Formula	Case	Method	Remark	Result
interstitial B at the (112)[1-10] symmetric tilt grain boundary in C11b MoSi2	solute coverage 4.89 atoms/nm²	LAK + Landauer transport	the same calculation in r2SCAN missed its lab check on pure metals' clean boundaries; the functionals differ widely on the added resistance; may not be converged; sensitive to the cell, as the crystal has few channels	added area-specific resistance vs. the undoped boundary -1.5 fΩ m²; RA product 14.9 fΩ m²; mean probability of electron backscattering at the interface 63.4 %; Landauer conductance divided by cross-sectional area 0.04264 ×10¹⁵ S/m²
amorphous InGaZnO4 of low density (4.75 g/cm³)	O atom (bonded to 3 In and 1 Ga; to 2 In and 1 Ga without the defect; 2.83 Å from the defect) at interstitial H (charge -1; as H on metal; nearest metals In at 1.7 Å, Zn at 3.2 Å, Ga at 3.4 Å, Ga at 3.7 Å and Zn at 3.8 Å)	r2SCAN	not checked against measurements; a learned potential made the glass; usually not the lowest form at this charge; without the cell's charged background, about 0.2 eV higher per unit of positive charge; with the core hole its sign may differ	initial-state ΔBE(O 1s) vs. the O mean in the defect-free film -0.19 eV; initial-state contribution to the O 1s binding energy shift, referenced to the same atom with no defect present -0.31 eV
clean NiSi(010) (Pnma setting, b the shortest axis)	N atom (in C6H18N3Si; bonded to 2 C and Si; N-C 1.45 Å, N-Si 1.72 Å) of reacted SiH(NMe2)3 (split into C6H18N3Si (on Si) and H (on Ni)), surface coverage 0.89 nm⁻²	r2SCAN ΔSCF on r2SCAN+rVV10 geometries	not checked against measurements; the thin slab distorts; the surface is metastable, as it has a lower form; other products may be lower	initial-state part of the N 1s shift (relative to N bonded to 2 C and Si in gaseous SiH(NMe2)3, after adding the adsorbate-free surface's work function) 1.94 eV
free-standing (001) slab of monoclinic (P21/c) HfO₂ with 4 cation layers	clean surface	r2SCAN+rVV10	not checked against measurements	surface excess stress parallel to the cell edge of length 5.09 Å (positive values indicate tension) 2.99 N/m; τ⊥ (surface stress normal to the 5.09 Å cell edge, tension positive) 4.17 N/m; absolute value of the shear surface stress τxy with x parallel to the 5.09 Å lattice vector 5.77 N/m